crystal, case, functional, remark, result
hexagonal wurtzite Al0.67Sc0.33N with a cation-site Mg fraction of 2.08% and an anion-site O fraction of 2.08%, "stress-free, Al31Sc16MgN47O SQS supercell, one configuration", r²SCAN+rVV10, -, effective coordination number of aluminum 4.0; average bond length lav of Al 1.906 Å; effective coordination number of scandium 4.0; average bond length lav of Sc 2.072 Å; effective coordination number of magnesium 4.0; average bond length lav of Mg 2.044 Å
Pca21-phase HfO2 doped with 12.5% Al and 6.25% Ti (cation-site basis) and containing 3.12% compensating O vacancies (O-site basis), "stress-free, Hf26Al4Ti2O62 SQS supercell, one configuration", r²SCAN+rVV10, the polar phase is strongly distorted, effective coordination number of aluminum 5.0; average bond length lav of Al 1.888 Å; effective coordination number of hafnium 6.3; average bond length lav of Hf 2.111 Å; effective coordination number of titanium 4.9; average bond length lav of Ti 1.942 Å
Pca21-phase Hf0.5Zr0.5O2 doped with 12.5% Al and 6.25% Si (cation-site basis) and containing 3.12% compensating O vacancies (O-site basis), "stress-free, Hf13Zr13Al4Si2O62 SQS supercell, one configuration", r²SCAN+rVV10, the polar phase is strongly distorted, effective coordination number of aluminum 5.3; average bond length lav of Al 1.925 Å; effective coordination number of hafnium 6.1; average bond length lav of Hf 2.097 Å; effective coordination number of zirconium 6.3; average bond length lav of Zr 2.125 Å
"AlN, layered hexagonal, buckling suppressed by constraint, B dopant on 4.17% of cation sites", "+2% biaxial strain relative to the wurtzite phase's (0001) plane, one Al46B2N48 SQS cell", r²SCAN+rVV10, -, effective coordination number of aluminum 3.9; average bond length lav of Al 1.867 Å; effective coordination number of boron 3.0; average bond length lav of B 1.530 Å; effective coordination number of nitrogen 3.6; average bond length lav of N 1.831 Å
"Al0.75Sc0.25N, layered hexagonal, buckling suppressed by constraint, Lu dopant on 2.08% of cation sites", "stress-free, Al35Sc12LuN48 SQS supercell, one configuration", r²SCAN+rVV10, -, effective coordination number of aluminum 4.6; average bond length lav of Al 1.971 Å; effective coordination number of scandium 4.9; average bond length lav of Sc 2.104 Å; effective coordination number of lutetium 4.8; average bond length lav of Lu 2.154 Å
Fe-doped wurtzite AlN with Fe on 4.17% of cation sites, "stress-free, Al46Fe2N48 SQS supercell, one configuration", r²SCAN+rVV10, -, effective coordination number of aluminum 4.0; average bond length lav of Al 1.889 Å; effective coordination number of iron 4.0; average bond length lav of Fe 1.958 Å; effective coordination number of nitrogen 4.0; average bond length lav of N 1.892 Å
rock-salt AlN with 6.25% Si substitution and 2.08% compensating cation vacancies (both per cation site), "stress-free, Al44Si3N48 SQS supercell, one configuration", r²SCAN+rVV10, -, effective coordination number of aluminum 5.9; average bond length lav of Al 2.012 Å; effective coordination number of silicon 5.9; average bond length lav of Si 1.922 Å; effective coordination number of nitrogen 5.8; average bond length lav of N 2.005 Å
zinc blende Al0.67Sc0.33N with Y on 16.7% of the cation sites, "stress-free, one quasi-random Al24Sc16Y8N48 cell", r²SCAN+rVV10, -, effective coordination number of aluminum 4.0; average bond length lav of Al 1.928 Å; effective coordination number of scandium 4.0; average bond length lav of Sc 2.086 Å; effective coordination number of yttrium 4.0; average bond length lav of Y 2.221 Å
rutile TiO2 with 1 Al for Ti and 1 Ta for Ti in 8 formula units, "lowest arrangement found, (110) film at -2% biaxial strain, space group Cm", r²SCAN+rVV10, not checked against measurements; for one orientation of the dopants, Al effective coordination number 6; largest deviation of Al from its ideal lattice site 0.01 Å; mean distance between tantalum and its coordinating neighbours 1.956 Å; shortest nearest-neighbour bond length at Ta sites 1.917 Å; Ta effective coordination number 5.9; largest deviation of Ta from its ideal lattice site 0.10 Å
co-substituted layered hexagonal AlN (no buckling allowed) with Zn at a cation fraction of 8.33% and O at an anion fraction of 8.33%, "stress-free, Al44Zn4N44O4 SQS supercell, one configuration", r²SCAN+rVV10, -, effective coordination number of aluminum 4.6; average bond length lav of Al 1.938 Å; effective coordination number of zinc 4.7; average bond length lav of Zn 2.062 Å; effective coordination number of nitrogen 4.6; average bond length lav of N 1.944 Å
"Ca and Zr co-doped wurtzite AlN (8.33% and 8.33% of cation sites, respectively)", "(0001) epitaxial film, -2% biaxial strain, alloy modeled by one Al40Ca4Zr4N48 SQS", r²SCAN+rVV10, -, effective coordination number of aluminum 3.9; average bond length lav of Al 1.885 Å; effective coordination number of calcium 4.0; average bond length lav of Ca 2.231 Å; effective coordination number of zirconium 4.1; average bond length lav of Zr 2.055 Å
"AlN, layered hexagonal, buckling suppressed by constraint, Gd dopant on 16.7% of cation sites", "-2% biaxial strain relative to the wurtzite phase's (0001) plane, one Al40Gd8N48 SQS cell", r²SCAN+rVV10, -, effective coordination number of aluminum 3.4; average bond length lav of Al 1.825 Å; effective coordination number of gadolinium 3.8; average bond length lav of Gd 2.214 Å; effective coordination number of nitrogen 3.0; average bond length lav of N 1.833 Å